Relaxed structures from a DFT study of interstitial H near the interface of amorphous ZrO2 on amorphous Al2O3

They can include metastable forms and reference structures, such as a clean host or a free molecule. Learned potentials proposed many of the starting structures, and made any amorphous part.

A periodic cell (Al104HO316Zr80, charge -2, net moment 1 μB), relaxed in HSE06:
501
Lattice="11 11 0 -11 11 0 0 0 23.5601" pbc="T T T"
O 6.577 13.677 0.028
O 0.702 4.514 0.065
Zr 0.015 6.548 0.133
Al 3.285 7.128 0.097
Al 3.316 18.113 0.098
O 0.708 15.499 0.166
Zr 0.03 17.546 0.195
O -1.377 3.124 0.35
O -3.895 7.246 0.45
Zr 1.092 9.457 0.354
Zr -6.393 13.219 0.435
Zr 1.097 20.455 0.396
O 3.737 5.394 0.545
O 7.158 7.285 0.466
Zr 4.63 13.218 0.479
O -1.404 14.071 0.511
O -8.707 11.137 0.57
O 2.276 11.13 0.572
O 3.758 16.396 0.566
Zr -2.889 12.781 0.804
O -0.933 8.311 0.974
Zr -2.989 8.884 1.012
Zr 8.165 12.916 1.024
Zr 8.045 8.938 1.061
Zr -6.557 9.97 1.054
Zr 4.449 9.976 1.071
O -0.914 19.272 1.069
O 1.661 7.561 1.266
O 1.646 18.557 1.282
O -2.443 10.934 1.396
O 4.362 7.729 1.461
O -6.631 7.754 1.453
O 8.533 10.992 1.457
O 0.811 1.911 1.638
O -3.628 4.949 1.576
O -3.601 15.998 1.596
O -4.705 9.791 1.712
O 6.281 9.767 1.749
O 0.84 12.936 1.675
Zr 5.314 5.735 1.924
Zr -0.16 3.802 2.042
Zr -5.627 5.727 1.957
O -0.749 5.918 2.026
O -6.651 12.039 2
O 4.264 12.019 2.007
O -6.034 14.637 2.03
O 4.942 14.62 2.054
O -0.798 16.834 2.116
Zr -0.01 14.798 2.176
O 0.703 9.814 2.322
O 0.705 20.824 2.373
O 6.806 12.531 2.647
O -4.052 12.609 2.576
O -7.735 9.849 2.679
O 3.27 9.812 2.716
Zr -8.992 11.59 2.753
Zr 2.027 11.552 2.766
O -1.916 3.083 2.874
O 1.511 4.215 3.023
Zr -0.448 8.057 2.969
O -2.501 8.908 3.069
O 8.465 8.921 3.117
O 1.566 15.318 3.114
Zr -0.376 19.056 3.083
Zr 2.969 18.896 3.24
Zr 2.963 7.877 3.25
O 3.885 6.07 3.378
O -4.357 6.677 3.376
O 6.621 6.665 3.398
Zr 7.367 10.745 3.429
Zr -3.597 10.759 3.372
Zr -2.731 16.33 3.402
O 3.904 17.103 3.403
Zr -2.671 5.191 3.463
Zr -5.835 13.336 3.612
O -1.54 14.575 3.56
Zr 5.118 13.357 3.66
O 1.208 7.038 3.889
O 1.234 18.078 3.909
O 3.24 12.546 4.131
O -7.756 12.597 4.098
O -1.996 11.667 4.231
O -4.057 14.921 4.216
O 6.794 14.885 4.227
O 8.969 11.659 4.253
O -1.531 6.95 4.417
O -4.897 9.608 4.438
O -1.631 17.938 4.391
Zr 2.611 4.795 4.476
O 6.04 9.561 4.487
O -10.048 11.69 4.477
O 0.929 11.718 4.462
Zr 2.638 15.979 4.644
O -6.599 14.861 4.734
Zr -3.508 7.897 4.833
O -0.037 9.013 4.83
O 4.325 14.877 4.76
H -1.623 4.244 4.852
Zr 7.436 7.926 4.902
Zr 8.328 13.543 4.939
Zr -2.665 13.469 5.016
O -0.117 19.951 4.97
O -7.531 8.404 5.104
O -4.551 12.478 5.144
O 3.433 8.35 5.153
O 6.388 12.491 5.256
Zr -0.643 10.783 5.542
Zr 10.352 10.827 5.533
O 1.693 3.338 5.637
O -3.48 5.966 5.699
O -2.47 9.534 5.71
O 8.486 9.564 5.704
O 1.756 14.383 5.665
O -3.482 16.977 5.739
Zr 0.206 7.163 5.781
Zr -8.685 12.384 5.973
Zr 2.273 12.385 5.963
Zr -5.134 15.7 6.015
Zr 5.812 15.729 5.989
O 1.779 5.847 6.07
Zr -6.2 9.434 6.121
Zr -0.114 18.143 6.083
Zr 4.748 9.45 6.162
O 1.577 16.925 6.178
O -1.027 1.906 6.254
O -6.847 11.411 6.287
O 4.087 11.399 6.325
O -0.999 12.894 6.284
O -0.793 16.156 6.294
O 4.116 16.89 6.464
O 4.33 5.93 6.587
O -4.555 8.274 6.569
O -3.306 3.508 6.711
O -0.677 5.595 6.708
O 6.472 8.326 6.674
O -3.252 14.458 6.681
O 1.26 10.835 6.773
O -9.73 10.881 6.801
Zr 0.769 4.169 7.249
O -6.078 14.226 7.217
O 4.849 14.263 7.213
Zr 0.728 15.111 7.24
O 1.096 8.046 7.382
Zr 5.744 12.428 7.407
O 1.093 19.096 7.448
Zr -2.553 5.281 7.53
Zr -5.229 12.351 7.458
Zr -2.47 16.222 7.549
Zr -3.15 9.482 7.636
Zr 7.783 9.714 7.591
O -1.074 10.406 7.595
O 9.906 10.455 7.593
O -3.226 11.753 7.636
Zr 2.971 6.871 7.655
O 7.761 11.8 7.686
Zr 2.865 17.891 7.679
O -1.577 18.259 7.679
O 1.637 2.36 7.924
O -7.247 8.719 7.944
O -5.172 10.29 7.935
O 5.791 10.371 7.921
O 1.579 13.307 7.926
O -4.622 5.316 7.975
O -2.196 7.577 7.957
O 3.759 8.737 7.976
O -4.499 16.228 8.018
Zr -1.454 1.617 8.235
Zr -1.49 12.547 8.249
O -0.951 3.696 8.379
Zr 0.733 9.824 8.439
O -0.998 14.703 8.422
O 1.687 5.434 8.515
Zr 0.732 20.873 8.456
O 1.54 16.441 8.554
O -7.008 11.965 8.882
O 3.993 12.009 8.947
Zr -5.86 15.2 9.038
Zr 5.089 15.223 9.024
O -4.833 13.377 9.248
O 6.162 13.429 9.216
O 4.074 17.052 9.444
O 0.017 0.747 9.502
O 4.152 6.053 9.48
O 8.363 9.233 9.476
Zr -6.678 10.013 9.512
Zr 4.312 10.054 9.548
O -0.008 11.707 9.523
O -2.38 5.542 9.556
O -2.367 16.568 9.582
O -2.557 9.527 9.652
O 3.259 3.627 9.799
O -8.803 10.4 9.814
O 2.184 10.398 9.8
Zr -8.698 12.766 9.766
Zr 2.245 12.762 9.786
O 3.209 14.634 9.795
Zr -1.62 7.499 9.947
Zr -1.52 18.43 9.918
O 0.063 8.671 10.028
O 0.054 19.717 10.049
O -2.026 2.189 10.116
O -2.057 13.163 10.121
O -5.211 8.496 10.162
O 5.775 8.52 10.184
O 2.317 7.388 10.32
O 2.28 18.4 10.299
Zr 2.204 5.328 10.484
Zr 2.133 16.331 10.49
O 0.841 3.783 10.645
Zr -1.374 4.081 10.601
Zr -1.386 15.034 10.617
O -5.223 10.953 10.718
O 5.841 10.961 10.704
O 0.813 14.73 10.657
O -0.414 6.092 11.106
Zr -6.52 7.27 11.081
Zr 4.49 7.294 11.109
Zr -5.353 12.892 11.143
Zr 5.579 12.901 11.08
O -5.355 15.039 11.074
O 5.597 15.056 11.064
O -0.342 17.075 11.102
Zr 7.3 9.623 11.187
Zr -3.747 9.67 11.231
Zr -0.785 0.877 11.441
Zr -0.832 11.831 11.45
Zr 1.554 8.941 11.549
O -7.326 9.099 11.452
O 3.661 9.13 11.458
O -7.27 12.624 11.466
O 3.679 12.596 11.473
O -2.634 7.868 11.611
O -2.534 18.859 11.599
Zr 1.569 19.95 11.554
O 1.315 1.468 11.723
O 1.268 12.433 11.753
O 8.259 11.327 11.909
O -2.812 11.394 11.976
O -2.742 4.47 12.133
O 3.277 5.91 12.221
O -4.851 6.568 12.216
O 6.189 6.573 12.212
O -2.728 15.474 12.156
O 3.245 16.925 12.207
O -0.801 2.739 12.251
Al -4.461 4.84 12.26
O -0.062 10.099 12.295
O -0.836 13.712 12.254
Al -4.448 15.842 12.285
O -0.024 21.133 12.286
Al 0.895 3.199 12.354
Al 0.864 14.168 12.373
Al -0.226 6.289 12.86
Al -8.255 12.239 12.907
Al 2.714 12.219 12.925
O 6.462 13.088 12.899
Al -0.211 17.284 12.87
O 1.147 7.46 13.014
O -4.534 13.145 12.976
O 1.143 18.465 13.025
Al -3.48 7.365 13.141
Al -3.427 18.36 13.12
O 0.681 4.796 13.222
O -4.046 9.122 13.211
O 6.982 9.109 13.159
O 0.667 15.777 13.228
O -8.879 10.496 13.4
O 2.1 10.472 13.408
O 2.21 2.904 13.545
Al 8.113 12.342 13.483
Al -2.884 12.371 13.54
O 2.192 13.89 13.552
O -1.896 6.336 13.69
O -1.876 17.335 13.696
Al 2.758 6.598 13.811
O -6.756 11.667 13.847
O 4.223 11.658 13.849
O 9.819 11.755 13.848
Al 2.753 17.601 13.811
O -1.181 11.751 13.873
O -4.371 4.643 14.023
Al -2.586 4.569 14.106
O 3.562 8.197 14.147
Al -10.68 10.688 14.054
Al 0.311 10.674 14.059
Al -2.572 15.578 14.136
O -4.358 15.659 14.053
O -7.45 8.205 14.156
O -2.358 2.833 14.425
Al -7.426 10.031 14.433
Al 3.57 10.021 14.433
Al 5.624 12.536 14.388
Al -5.381 12.555 14.431
O -2.335 13.848 14.468
O 4.398 5.895 14.689
O -3.972 11.495 14.746
O 7.032 11.47 14.688
O 4.386 16.889 14.663
Al 1.509 4.079 14.838
Al 6.867 9.701 14.829
O -4.233 7.318 14.921
O 6.795 7.348 14.912
Al -4.149 9.727 14.863
Al 1.522 15.071 14.851
O 0.839 1.202 15.086
Al -0.796 2.124 15.079
O 0.851 12.185 15.098
Al -0.771 13.121 15.104
O 1.954 5.821 15.248
Al -6.094 7.553 15.193
Al 4.924 7.563 15.197
Al 5.418 15.644 15.286
Al -5.572 15.652 15.314
O 1.954 16.817 15.255
O -5.822 9.514 15.449
O 5.194 9.51 15.426
O -0.197 9.638 15.401
O -0.181 20.655 15.405
O -0.186 3.832 15.484
O 5.233 13.852 15.518
O -0.165 14.828 15.513
O -5.779 13.861 15.565
O -2.781 9.185 15.839
O 8.233 9.196 15.833
O -2.581 5.216 15.956
O -7.962 10.783 15.957
O 3.037 10.754 15.965
O -2.565 16.225 15.978
Al -2.804 7.312 16.082
Al -2.788 18.326 16.094
O 2.37 3.182 16.169
Al -8.826 12.328 16.222
Al 2.189 12.31 16.235
O 2.388 14.166 16.176
O -1.03 7.087 16.391
O -1.017 18.094 16.395
Al -1.682 10.425 16.542
O -1.378 12.224 16.508
O 9.607 12.233 16.496
Al -0.785 5.182 16.601
Al 9.323 10.433 16.551
Al -0.765 16.187 16.622
Al 0.045 8.461 16.694
Al 0.055 19.471 16.695
O -6.677 7.382 16.854
O 4.364 7.419 16.867
Al 2.214 6.231 16.987
O 5.843 15.891 17.047
Al 2.236 17.236 16.997
O -5.137 15.913 17.067
Al -6.656 10.302 17.162
Al 4.366 10.3 17.161
O 1.621 7.911 17.337
O 5.261 11.769 17.339
Al -5.512 13.43 17.323
Al 5.488 13.437 17.287
O -5.742 11.761 17.401
O 1.616 18.911 17.351
Al -3.373 4.656 17.488
O 0.685 5.494 17.535
O -3.768 13.857 17.532
O 7.233 13.852 17.519
Al -3.355 15.662 17.513
O 0.697 16.501 17.56
O -3.649 7.165 17.669
Al -2.512 12.66 17.748
O -3.621 18.179 17.69
O -0.651 9.716 17.816
O -2.994 10.982 17.805
O 8.024 10.98 17.829
Al 8.49 12.662 17.76
O -0.65 20.714 17.827
O -8.532 12.533 17.927
O 2.452 12.521 17.944
Al 2.527 3.375 17.957
O 3.178 5.184 18.048
Al -5.388 7.634 17.999
Al 5.644 7.66 18.016
Al 2.533 14.362 17.971
O -1.449 4.358 18.088
O -1.438 15.36 18.111
O 3.173 16.167 18.061
O -5.45 9.363 18.192
O 5.584 9.389 18.215
O -8.021 10.05 18.39
O 3.006 10.058 18.401
Al 4.887 5.003 18.622
O -6.61 14.182 18.573
O 4.391 14.157 18.553
Al 4.881 15.976 18.625
Al 2.149 8.648 18.872
Al -4.096 10.223 18.904
Al 2.123 19.646 18.891
Al 6.94 10.228 18.951
O 1.151 3.539 19.125
O 1.155 14.535 19.148
Al 0.126 5.043 19.213
O -3.409 5.117 19.226
Al 0.133 16.039 19.24
O -1.909 2.063 19.335
O -5.712 6.585 19.345
O -1.904 13.055 19.32
O -3.395 16.116 19.253
O 5.31 6.598 19.357
Al -2.994 6.946 19.439
Al -0.306 10.381 19.427
Al -8.322 11.486 19.431
Al 2.687 11.491 19.453
Al -2.977 17.946 19.466
Al -0.331 21.372 19.452
O -1.26 6.839 19.644
O -3.325 8.837 19.69
O 7.711 8.838 19.729
O -10.144 11.612 19.731
O -1.248 17.813 19.677
Al -2.227 3.838 19.756
O 0.679 8.976 19.811
O 0.862 11.623 19.773
Al -2.209 14.829 19.781
O 0.656 19.967 19.848
O 1.126 6.226 20.161
O 3.041 7.919 20.179
O 1.126 17.213 20.197
O 3.02 18.91 20.19
O -4.329 11.414 20.268
O 6.693 11.428 20.304
Al 1.004 2.285 20.362
O -8.246 12.991 20.435
Al 1.007 13.302 20.407
O -5.68 15.441 20.443
O 5.299 15.434 20.422
O 2.761 12.995 20.463
Al 0.013 7.544 20.585
O -1.563 10.795 20.564
O 9.442 10.825 20.61
Al -7.037 14.218 20.576
Al 3.973 14.217 20.617
Al 0.013 18.527 20.627
O -0.774 4.251 20.693
Al -2.771 12.274 20.709
O -0.769 15.216 20.748
O -7.28 10.618 20.758
O 3.744 10.625 20.771
Al 8.247 12.308 20.774
Al 2.69 6.31 21.015
O -3.205 14.032 21.046
Al 2.69 17.293 21.041
O -3.759 6.947 21.135
O 7.803 14.063 21.051
Al -5.293 6.055 21.16
Al 5.714 6.08 21.173
O -3.735 17.952 21.172
O 2.966 4.522 21.341
Al -3.776 8.675 21.388
Al 7.26 8.685 21.434
Al -7.055 8.864 21.396
Al 3.967 8.867 21.399
Al -5.758 11.271 21.443
O 2.962 15.509 21.381
Al 5.265 11.27 21.473
O -5.957 13.223 21.594
O 5.058 13.231 21.646
O -5.356 9.357 21.674
O 5.668 9.356 21.685
O -6.684 6.936 21.936
O 4.324 6.948 21.937
Al 6.388 14.422 21.929
Al -4.648 14.457 21.857
O 0.457 2.402 22.049
O 0.45 13.414 22.108
O 0.079 8.073 22.277
Al -1.505 10.63 22.317
O 0.062 19.028 22.328
Al 9.478 10.708 22.373
Al -0.653 3.864 22.467
O -2.575 12.01 22.48
O -4.62 5.055 22.569
O -2.635 9.3 22.568
O 8.396 9.333 22.611
O 8.446 12.085 22.556
Al -0.669 14.847 22.566
O -4.619 16.07 22.586
O 1.956 6.359 22.661
O 1.951 17.336 22.696
O -1.607 5.535 22.907
O -1.595 16.487 22.961
Al 2.473 4.539 23.109
O -7.886 8.909 23.062
O 3.131 8.92 23.063
O 0.028 10.956 23.062
O 0.045 21.946 23.083
O -5.956 11.336 23.218
O 5.049 11.325 23.244
Al 2.489 15.534 23.154
O 2.748 2.767 23.44
Al 1.23 1.524 23.481
Al -3.271 5.674 23.539
Al 1.254 12.532 23.509
O -4.459 13.691 23.515
O 2.76 13.761 23.469
Al -3.265 16.71 23.528
